Simulation summary

Within r2SCAN, the MgGa₂SnN₄(110) surface (I4̄2m, #121) is found to have a surface energy γ of 1.87 J/m².
the BaAl₂SiS₆(010) surface (P1, #1) was studied in r2SCAN, where its surface energy γ equals 0.46 J/m².
Within r2SCAN, the dicesium trisulfide(001) surface (Cmc2₁, #36) is found to have a surface energy γ of 0.16 J/m².
Within r2SCAN, the Ag₂ZrTeO₆(202̄5) surface (R3̄, #148) is found to have a surface energy γ of 1.14 J/m².
Within r2SCAN, the ZnBeO₂(110) surface (Pna2₁, #33) is found to have a surface energy γ of 1.33 J/m².
Within r2SCAN, the AgMg₂AlSe₄(001) surface (I4̄2m, #121) is found to have a surface energy γ of 0.65 J/m².
Within r2SCAN, the La₅Ge₆(131) surface (Cmmm, #65) is found to have a surface energy γ of 0.74 J/m².
the Ta₃Sn(221) surface (Pm3̄n, #223) was studied in r2SCAN, where its surface energy γ equals 2.17 J/m².
the CuScS₂(101̄2) surface (P3m1, #156) was studied in r2SCAN+rVV10, where its surface energy γ equals 0.72 J/m².
the Rb₂In₂As₂O(0001) surface (P6₃/mmc, #194) was studied in r2SCAN+rVV10 (remark: may be polar), where its surface energy γ equals 0.88 J/m².
Within r2SCAN, the (001) surface plane of perovskite calcium ferrate(IV) (Pnma, #62) is found to have a surface energy γ of 1.05 J/m².
the TlCu₂Se₂S(001) surface (Cmc2₁, #36) was studied in r2SCAN, where its surface energy γ equals 0.42 J/m².
the CdSbP(112) surface (I2₁2₁2₁, #24) was studied in r2SCAN (remark: perhaps lowered by a distortion), where its surface energy γ equals 0.50 J/m².
Within r2SCAN, the (103) surface of Ag2ZnSnS4 (I-42m) is found to have a surface energy γ of 0.48 J/m².
Within r2SCAN, the (111) surface of KFe2GeN (Cmcm) is found to have a surface energy γ of 0.83 J/m².
the MnCo₅(101̄0) surface (P6̄2m, #189) was studied in r2SCAN, where its surface energy γ equals 1.91 J/m².